DFT results

At the r2SCAN-L level, V5CuCo4 in P4/mmm (remark: doubtful: it includes the strain energy of another functional's geometry) shows an E$_f$ of -0.05 eV per atom. According to DFT-PBEsol, TiNi4Al5 in P4/mmm has an E$_f$ of -0.63 eV per atom.